Simulation summary

Crystal & Space group & Method & Remark & Calculated band gap [eV] \\
\hline
Fe2O24P6Ti3W & P1 & HSE & - & 1.05 \\
Dy5Mn2O12 & C2/m & HSE & 4f levels left out & 0.16 \\
Ca2FeMgO6 & C2/m & r2SCAN+U & - & 0.00 \\
C14H6CaCuN2O8 & P21/c & HSE & - & 3.71 \\